Formula  System  Functional  Remark  Result
4H-SiC  Mg replacing Si next to N replacing C (MgSi–NC), 4H polytype, charge -1, on the Si site with 4 C at 1.88 to 1.89 Å and the C site with 4 Si at 1.88 to 1.90 Å, atom: Mg with 3 C at 2.07 to 2.09 Å and 1 N at 2.09 Å, part of the defect  PBEsol ΔSCF on r2SCAN geometries  such values missed their lab check, which had only other elements; the frozen core may make Mg's shifts 10 to 20% too large  Mg 2p XPS chemical shift vs. Mg on the Si site (q = -2) 0.94 eV
rock-salt MgO  Na replacing Mg next to an O-site vacancy (NaMg–VO), charge +1, atom: Mg with 5 O at 1.96 to 2.07 Å, 2.3 Å from the defect  r2SCAN ΔSCF  such values missed their lab check, which had only other elements; the frozen core may make Mg's shifts 10 to 20% too large  change in magnesium 2p binding energy from its perfect-crystal value 0.75 eV; initial-state term of ΔE$_B$(Mg 2p) (defective minus perfect crystal) 0.79 eV; final-state contribution to the Mg 2p core-level shift relative to the perfect crystal -0.04 eV